Calculated properties

Calculations on orthorhombic GeB4O7 (Pmn21) with r2SCAN yield a nearest-neighbour bond length d(B–O) of 1.39 Å and a nearest-neighbour bond length d(Ge–O) of 2.06 Å.
With r2SCAN, we obtain for Sr2Ca5Sn3N2 (Cmmm) a nearest-neighbour bond length d(Ca–N) of 2.28 Å, a nearest-neighbour bond length d(Sr–N) of 2.57 Å, a smallest tin–tin separation d_min of 3.19 Å and a nearest-neighbour bond length d(Ca–Sn) of 3.32 Å.
Calculations on orthorhombic ordered Cs0.5Na2.5Au (Immm) with r2SCAN yield a nearest-neighbour bond length d(Na–Au) of 2.98 Å and a nearest-neighbour bond length d(Cs–Au) of 3.81 Å.
Calculations on orthorhombic MgTl2CsCl5 (Immm) with r2SCAN+rVV10 yield a nearest-neighbour bond length d(Mg–Cl) of 2.45 Å, a nearest-neighbour bond length d(Tl–Cl) of 3.12 Å and a nearest-neighbour bond length d(Cs–Cl) of 3.62 Å.